Q: What does HSE06 hybrid DFT give for ordered Hg0.5Zn0.5S0.5Se0.5 (P3m1)?
A: The calculated band gap is 0.83 eV.